At the r2SCAN+U level, ZnCrTi(PO4)3 (R3c) shows an atomic volume of 11.9 Å^3/atom.
At the r²SCAN level, η-Mn3N2 (I4/mmm) shows a ΔE<sub>f</sub> of -0.58 eV per atom. Measurements on it find a formation enthalpy of -191.63 kJ/mol (298 K).
At the HSE06 level, KPd<sub>2</sub>O<sub>3</sub> (R-3m) (carriers: holes) shows a minimum effective mass of holes over all directions (HSE06 w/o SOC) of 1.58 m₀, an assured valence-band density of states effective mass at the HSE06 level without spin–orbit interaction of 4.97 m₀, a N<sub>v</sub>*K* for holes (HSE06 without SOC) of 5.1, an assured HSE06 complexity factor for holes without spin-orbit coupling of 4.0 and a smallest same-k energy spacing of the two uppermost valence bands near the band edge in HSE06 without spin-orbit interaction of 0.00 eV.
At the rev-vdW-DF2 level, Ba<sub>3</sub>Cu<sub>3</sub>Si<sub>2</sub> (Cmcm) shows a magnetic moment per atom of 0.00 Bohr magnetons per atom.
According to HSE06, layered perovskite RbLaTa<sub>2</sub>O<sub>7</sub> has a ΔE<sub>f</sub> of -3.04 eV per atom.
At the r2SCAN+rVV10 level, CaBi<sub>3</sub>O<sub>7</sub> (Pnma) shows a density of 7.77 g/cm^3, an energy relative to competing phases of 116 meV/atom, a cohesive energy of 4.19 eV per atom and a density of states at the Fermi level of 0.25 per eV per atom.
At the PBEsol level, the (210) surface of TaGe (P213) shows a surface energy γ of 2.26 J m⁻².
At the r²SCAN level, Sr<sub>2</sub>InNbO<sub>6</sub> (P2<sub>1</sub>/c) shows a density of 5.92 g/cm^3, an energy relative to competing phases of -33 meV/atom and a cohesive energy of 5.85 eV per atom.
At the HSE06 level, Lu2Ge2O7 (C2/m) shows a high-frequency dielectric constant of 3.16, a lowest zone-centre optical mode frequency of 64 1/cm and a maximum phonon frequency ω<sub>max</sub> at Γ (with NAC) of 1037 1/cm.
At the r²SCAN level, Mn<sub>2</sub>As (P4/nmm) shows a density of 6.52 g/cm^3, an energy relative to competing phases of -3 meV/atom, a cohesive energy of 3.47 eV per atom and a density of states at the Fermi level of 0.42 per eV per atom.
At the AMSET without the carriers' screening of phonons (r2SCAN's bands fitted to HSE06's, with spin-orbit coupling) level, RhSbSe (P2<sub>1</sub>3) shows an AMSET hole drift mobility at T = 600 K of 139 cm²/Vs, a S (AMSET, p = 10¹⁹ cm⁻³, T = 600 K) of 431 μV/K, an AMSET-calculated p-type mobility at 600 K along the axis with the second-highest mobility of 139 cm²/Vs, a Fröhlich scattering rate for holes in the pristine material at 600 K of 28.2 per ps, a fraction of hole scattering due to polar phonons in the pure crystal at 600 K of 88 % and a hole conductivity σ<sub>p</sub> from AMSET (10¹⁹ holes/cm³, 600 K) of 180 S/cm.
According to r²SCAN, ScAl<sub>2</sub>B<sub>6</sub> (P6/mmm) has a planar-surface α<sub>s</sub> of 44 %, a visible light transmittance of a film 10 nm thick of 54 %, a −ε<sub>1</sub>/ε<sub>2</sub> at 633 nm of 0.44, a reflectivity R(λ = 633 nm) of 48 %, a polarization-dependent reflectance difference (633 nm) of 5 points and an imaginary part of the interband dielectric function averaged over 800–2500 nm of 20.3.